Calculated properties

Calculations on the gas-phase dissociative ionization e⁻ + PhSH → Ph⁺ + SH + 2 e⁻ (parent molecule: benzenethiol) with CCSD(T)//ωB97X-D3(BJ) (remark: not checked against measurements) yield a thermochemical threshold energy at 0 K of 11.94 eV. With r2SCAN on r2SCAN+rVV10 geometries, we obtain for an F atom (in C5H6F3O2; bonded to C; one of 3 alike) of reacted trifluoroacetylacetone (enol) (turned into C5H6F3O2 (with H from the slab, on Si)) on dimerized Si(100) (2×1) with a monolayer of H, one on each dimer atom (θ = 0.85 nm⁻²) (remark: other products may be lower) a Bader charge of F (ground state) of -0.68 e, a Bader charge of F (with the core hole, counting its charge) of 0.05 e and an adsorbate's gain of Bader electrons with the core hole (which overstates the charge transfer) of 0.07. Calculations on an O atom (neighbours Zn at 1.89 Å (which has 4 O), Zn at 1.89 Å (4 O), In at 2.03 Å (5 O); 2.69 Å from the defect) at an O vacancy holding one H (charge +1; as H on metal; the missing O was bonded to 1 In and 3 Zn; nearest metals Zn at 1.6 Å, Zn at 2.3 Å, In at 2.3 Å, Zn at 2.9 Å and Zn at 3.6 Å) in amorphous In-Zn oxide (In:Zn = 1:2) with LAK on r2SCAN geometries (remark: such values missed their lab check; a learned potential made the glass; includes a lasting rearrangement of the glass) yield a quadrupole coupling C_Q of ¹⁷O of 5.03 MHz and a field-gradient asymmetry η of 0.26. With PBEsol ΔSCF on r2SCAN geometries, we obtain for an O atom (bonded to 2 Si at 1.62 to 1.63 Å with an angle of 133°; 3.2 Å into the amorphous SiO2 from the electrode's outer plane) in a stack of amorphous SiO2 between W(110) electrodes with 1.8 more O per nm² (remark: atoms' shifts narrowly missed their lab check; one small model of the interface; the stack has a lower, rebuilt form; the shift's zero is unsure by a few tenths of an eV) a core-level O 1s binding-energy shift (relative to the mean line 3 to 5.5 Å from the metal in the amorphous SiO2) of -0.30 eV, an initial-state part of the O 1s shift (relative to the mean line 3 to 5.5 Å from the metal in the amorphous SiO2) of 0.17 eV and a final-state (screening) part of the O 1s shift (relative to the mean line 3 to 5.5 Å from the metal in the amorphous SiO2) of -0.47 eV. Calculations on an H atom (neighbours In at 1.86 Å (which has 5 O), In at 2.13 Å (5 O); nearest O at 2.65 and 2.73 Å) at an O vacancy holding two H (charge 0; as two H on metals; the missing O was bonded to 4 In; nearest metals In at 2.1 Å, In at 2.2 Å, In at 2.6 Å, In at 2.6 Å and In at 3.5 Å) in amorphous In-Ga oxide (In:Ga = 2:1) with HSE06 on r2SCAN geometries (remark: such values missed their lab check, which had only other elements; a learned potential made the glass) yield a quadrupole coupling C_Q of ²H of 0.037 MHz and a field-gradient asymmetry η of 0.62. With RPBE, we obtain for pseudomorphic Ta on Pt(111) (remark: the same calculation in r2SCAN+rVV10 missed its lab check on wetting) an energy per atom to add monolayer 1 from the unstrained bulk metal (negative if it wets) of 0.04 eV, an energy per atom to add monolayer 2 from the unstrained bulk metal of -0.04 eV, an energy per atom to add monolayer 3 from the unstrained bulk metal of 0.23 eV, a change in surface energy from the first monolayer, against the bulk metal of 0.09 J/m², a binding energy per atom of the first monolayer against free atoms (positive if bound) of 7.44 eV and an energy per atom to bury the first monolayer under the substrate's top layer of -1.46 eV. Calculations on the reaction [Sn(OH)4(H2O)2] + NO3⁻ + H⁺ ⇌ [Sn(NO3)(OH)3(H2O)2] + H2O in aqueous solution (ligand, in any protonation state: nitrate) with ωB97M-V/SMD//B3LYP-D4 with 12 explicit outer waters plus a DLPNO-CCSD(T) correction found without them (remark: not checked against measurements, and ωB97M-V/SMD's mean absolute error on binding constants is 1.8 log units) yield a log10 of the equilibrium constant at 25 °C of 2.4. With PW6B95-D3(BJ)//ωB97X-D3(BJ), we obtain for the gas-phase addition reaction of MoOCl4 with N2H4 giving Mo(NH2NH)(OH)Cl4 (remark: not checked against measurements) a reaction enthalpy at 298 K of -27.0 kJ/mol. With PBEsol (partly with r2SCAN force constants) + T-matrix and Boltzmann transport, we obtain for a Li interstitial in GaN (gallium mononitride) (defects of charge +1 at 1 × 10²⁰ cm⁻³, no scattering by free electrons or holes) (remark: the same calculation in r2SCAN missed its lab check on dopants that give free carriers; the defect's scattering is probably a little low) a mean phonon-defect scattering rate (1 THz) of 0.023 ns⁻¹, a mean phonon-defect scattering rate (1.5 THz) of 0.12 ns⁻¹, a mean phonon-defect scattering rate (2 THz) of 0.42 ns⁻¹, a mean phonon-defect scattering rate (3 THz) of 2.8 ns⁻¹, a mean phonon-defect scattering rate (4 THz) of 22 ns⁻¹ and a mean phonon-defect scattering rate (6 THz) of 56 ns⁻¹. With binary-encounter-Bethe (BEB) theory on Hartree-Fock orbitals with an ωB97M-V threshold, we obtain for gaseous HfOBr (name: bromooxohafnium) (remark: not checked against measurements; Hartree-Fock's electronic state may differ from DFT's) an electron-impact ionization rate coefficient (Maxwellian electrons, kT = 2 eV) of 5.7e-16 m³/s, an electron-impact ionization rate coefficient (Maxwellian electrons, kT = 3 eV) of 3.5e-15 m³/s, an electron-impact ionization rate coefficient (Maxwellian electrons, kT = 5 eV) of 1.8e-14 m³/s and an electron-impact ionization rate coefficient (Maxwellian electrons, kT = 10 eV) of 8.1e-14 m³/s. Calculations on the reaction Ni(iPr-amd)2* → Ni(iPr-amd)* + iPr-amd* on Si-terminated NiSi2(111) (iPr-amd: N,N'-diisopropylacetamidinate) with r2SCAN+rVV10//rev-vdW-DF2 (remark: this method puts whole depositions too far uphill) yield a reaction energy (each species adsorbed separately) of -2.03 eV. Calculations on the band of the antisymmetric N-C stretch of CH3 bonded to N (mixed with the rock of CH3 bonded to N; skeletal bend at HfH bonded to five C, N and O; one mode per cell) at the reacting site after the step O-Hf(C5H5)(NMe2)2* → O-HfH(C5H5)(NMe2)* + MeN=CH2 (earlier: HfCp(NMe2)3 binds at O-H and loses NMe2 as HNMe2) on hydroxylated α-cristobalite SiO2(101) (single silanols, 4.9 OH/nm²) (supercell cross-section 1.6 nm²) with PBEsol (remark: not checked against measurements; the product may have lower forms; rough, from few k-points) yield an infrared intensity (per cell, summed over both in-plane directions) of 1.5 km/mol. Calculations on the gas-phase dissociation InMeEt⁺ → InMe + C2H5⁺ with ωB97M-V//ωB97X-D3(BJ) (remark: not checked against measurements) yield a dissociation energy at 0 K of 3.14 eV. Calculations on the gas-phase dissociative ionization e⁻ + CH2CHO → CH2=C=O + H⁺ + 2 e⁻ (parent molecule: vinoxy radical) with PBE0-D3(BJ)//ωB97X-D3(BJ) (remark: not checked against measurements) yield a thermochemical threshold energy at 0 K of 15.18 eV. With r2SCAN+rVV10, we obtain for MgO(100) from a bare start, with 5.7 O per nm² substituted, each by 2 Cl (1.41 nm^2 surface supercell) (remark: a rebuilt layer, which a real surface needn't reach) a highest occupied level of the slab's upper half (relative to vacuum) of -7.16 eV and a lowest unoccupied level of the slab's upper half (relative to vacuum) of -2.26 eV. With detailed balance with unit sticking on RPBE//rev-vdW-DF2, we obtain for adsorbed AlCl on W(110) (remark: the same calculation in rev-vdW-DF2 missed its lab check on binding energies) a log10 of the desorption rate constant in s⁻¹ (200 °C) of -10.4, a log10 of the desorption rate constant in s⁻¹ (300 °C) of -5.9 and a log10 of the desorption rate constant in s⁻¹ (400 °C) of -2.8.